Cd5S2Se3 (C2/m), +4.5% shear strain between [100] and [010] / r²SCAN (remark: doubtful: the gap is so narrow that the bands may be crossed or inverted) / theoretical band gap 0.02 eV
RuWO$_5$ (Amm2), [010]–[001] shear strain: +3.38% / PBEsol / theoretical band gap 0.00 eV
YAl$_5$N$_6$ (P-3m1), lattice fixed to that of YGa$_5$N$_6$ / PBE0@PBE / theoretical band gap 2.48 eV
WRe$_3$O$_{12}$ (Pmm2) / r²SCAN+rVV10 / theoretical band gap 0.00 eV